Hg₂Zn₃Se₄Te (space group R3m, no. 160) by HSE => calculated minimum vertical band gap 0.653 eV
AuCuInGaTeSe3 (space group P1) by GGA-PBEsol => B_0 61 GPa
La₂Ag₂O₅ (space group C2/m, no. 12), -4.5% biaxial strain in the (100) plane, other dimensions held by SevenNet-l3i5 (machine-learned potential) (remark: without LO-TO splitting) => highest-frequency Γ mode without LO–TO splitting 636 1/cm
CsRbAu₂F₈ (space group Imm2, no. 44) by r²SCAN+D3(BJ)-ATM => total (electronic + ionic) dielectric constant 6